Ta2Nb2AsP3 (Cm) was studied in PET-MAD-S 1.6 (machine-learned potential), where its lowest ω_opt(Γ) (< 0 if imaginary) equals 119.3 cm-1.
CaSe3 (Pmm2) was studied in SevenNet-0 (machine-learned potential), where its lowest ω_opt(Γ) (< 0 if imaginary) equals -119.1 cm-1.
Within Vashishta (force field), 3C-silicon carbide (F4̄3m) (+3% uniaxial strain along [110], other dimensions held) is found to have a lowest ω_opt(Γ) (< 0 if imaginary) of 810.1 cm-1.
Within GFN1-xTB (tight binding), a sheet of niobium diselenide (NbSe₂) (-0.5% biaxial strain in its plane) is found to have a lowest ω_opt(Γ) (< 0 if imaginary) of 111.9 cm-1.
Within CHGNet 0.3.0 (machine-learned potential), tantalum(V) oxide (Ta₂O₅) (Cmmm) (+2% uniaxial strain along [010]) is found to have a lowest ω_opt(Γ) (< 0 if imaginary) of 19.53 cm-1.
hexagonal zinc(II) sulfide was studied in RPBE+U, where its lowest ω_opt(Γ) (< 0 if imaginary) equals 71.34 cm-1 and its direction-averaged optical dielectric constant equals 5.306. As measured, ZnS (phase not stated) has an electronic permittivity of 5.105.
RuCoPdSi₆ (P3m1) was studied in PET-OMat-S (machine-learned potential), where its lowest ω_opt(Γ) (< 0 if imaginary) equals 70.24 cm-1.
Within PBE, SnSi₂Ge₃ (I4̄m2) (+1.5% biaxial strain in the (001) plane) is found to have a lowest ω_opt(Γ) (< 0 if imaginary) of 63.13 cm-1.